{"formula": "Nb4N5", "sg": "I4/m", "case": "dilute Ti solute", "xc": "r²SCAN", "heat of solution of Ti on Nb's site [eV]": -4.01, "heat of solution of Ti on Nb's site at saturation [eV]": 0.41, "change of volume by one atom of Ti on Nb's site [Å³]": -2.0, "binding energy of Ti on Nb's site with a vacancy [eV]": -0.13}